Computed values

crystal & space group & system & functional & remark & result \\
\hline
wurtzite aluminum nitride & - & Y at the Al position, charge +1, spin 1/2, about Cs symmetry, nucleus: N with 3 Al at 1.85 to 1.88 Å and 1 Y at 2.14 Å, 3.68 Å from the atom with the most spin, mean of 2 alike & r2SCAN on HSE06 geometries & in a test radical the isotropic part was over 25% off the all-electron value & ¹⁴N isotropic hyperfine coupling constant 1.84 MHz; nitrogen-14 anisotropic hyperfine parameter (A∥ − a)/2 2.07 MHz \\
wurtzite gallium(III) nitride & P6$_3$mc, no. 186 & S at the N position paired with Cd at the Ga position, charge +1, spin 1/2, about C1 symmetry, nucleus: N with 3 Ga at 1.94 to 1.95 Å and 1 Cd at 2.21 Å, with the most spin & PBEsol on HSE06 geometries & - & ¹⁴N isotropic hyperfine coupling constant 6.06 MHz; nitrogen-14 anisotropic hyperfine parameter (A∥ − a)/2 9.39 MHz; C$_Q$(¹⁴N) 0.96 MHz; Voronoi spin population of the atom 0.198 electrons \\
boron nitride (BN) & F$\bar{4}$3m, no. 216 & B vacancy paired with S at the N position, charge -1, spin 1/2, about C3v symmetry, nucleus: N with 4 B at 1.57 Å, 2.87 Å from the atom with the most spin, mean of 3 alike & DD-PBE0 on HSE06 geometries & - & ¹⁴N isotropic hyperfine coupling constant 4.03 MHz; nitrogen-14 anisotropic hyperfine parameter (A∥ − a)/2 1.09 MHz; C$_Q$(¹⁴N) 0.21 MHz; Voronoi spin population of the atom 0.018 electrons \\